DFT results

HSE06 run on monoclinic hafnium oxide, complex formed by a lutetium-for-hafnium substitution and a tin-for-hafnium substitution, charge 0, spin 1/2, about C1 symmetry, nucleus: Lu with 7 O at 2.13 to 2.39 Å, part of the defect, 4.5 Å from the atom with the most spin (remark: the isotropic part lacks core polarization) finished: isotropic hyperfine constant a_iso of lutetium-175 = 47.2 MHz, anisotropic ¹⁷⁵Lu hyperfine constant b (A∥ = a + 2b) = 13.8 MHz